Calculated properties

| Compound | Case | Theory | Remark | Decadic logarithm of the rate per molecule (s⁻¹) at T = 200 °C with 100 Pa of the co-reactant | Decadic logarithm of the rate per molecule (s⁻¹) at T = 300 °C with 100 Pa of the co-reactant | Decadic logarithm of the rate per molecule (s⁻¹) at T = 400 °C with 100 Pa of the co-reactant |
|---|---|---|---|---|---|---|
| gas-phase reaction HfI4 + NH3 → HfI3(NH2) + HI | - | transition-state theory on r2SCAN-D4//PBE0-D3(BJ) | not checked against measurements; the saddle lies below the separated products; the barrier from the reactants' complex may be much higher | -2.7 | -1.6 | -0.8 |
| gas-phase reaction Si5H12 + NH3 → Si(SiH3)3(NH2) + SiH4 | - | transition-state theory on PBE0-D3(BJ) | not checked against measurements; the barrier from the reactants' complex may be much higher | -13.5 | -10.5 | -8.3 |
| gas-phase reaction InMe2(dmp) + H2O → InMe(OH)(dmp) + CH4 | dmp: 3-dimethylaminopropyl | transition-state theory on CCSD(T)//PBE0-D3(BJ) | not checked against measurements; the barrier from the reactants' complex may be much higher | -5.8 | -4.4 | -3.4 |
| gas-phase reaction Ge2H6 + NH3 → GeH2(GeH3)(NH2) + H2 | - | transition-state theory on ωB97M(2)//PBE0-D3(BJ) | not checked against measurements; the barrier from the reactants' complex may be much higher | -19.8 | -15.7 | -12.8 |